Calculated properties

| crystal | symmetry | system | functional | remark | hole mass (harmonic mean over directions) [m_e] |
|---|---|---|---|---|---|
| Ba3SrTa2O9 | P-3m1 | biaxially strained by +0.8% in the (11-20) plane | r²SCAN | doubtful | 1.831 |
| NaZnHCl2 | Pmmm | at 5 GPa | GGA-PBEsol | - | 1.070 |
| Pb2SrCl6 | I4/mmm | - | LDA | - | 2.051 |
| YScInN3 | P3m1 | - | WC | doubtful | 0.421 |
| NaLaZr2O6 | Cm | - | GGA-PBE | - | 1.512 |
| KLiO2 | P6_3/mmc | - | GGA-PBEsol | doubtful | 2.286 |
| InGaN2 | P3m1 | +1% uniaxial strain along [0001], other dimensions held | GLLB-SC | - | 0.347 |
| Pb3HfTi2O9 | P4/mmm | - | r²SCAN | - | 0.456 |